Computed values

Crystal; Symmetry; System; Theory; ¹⁴N HFC principal value A_ii (lowest in magnitude) [MHz]; ¹⁴N principal hyperfine coupling constant (middle by magnitude) [MHz]; ¹⁴N HFC tensor principal value of greatest magnitude [MHz]; Part of the ¹⁴N hyperfine constant a_iso due to core-electron spin polarization [MHz]
boron nitride; F-43m; B monovacancy complexed with B-site Si, charge -1, spin 1/2, about Cs symmetry, nucleus: N with 2 B at 1.47 Å and 1 Si at 1.62 Å, 2.64 Å from the atom with the most spin; HSE06; 3.47; 3.48; 9.17; -1.58